First-principles data

- the reaction C2H2* → 2 CH* on Si-terminated MnP-type RhSi(011) (axes b < a < c): r²SCAN+rVV10//rev-vdW-DF2 (remark: not checked against measurements) reaction energy (each species adsorbed separately) 1.61 eV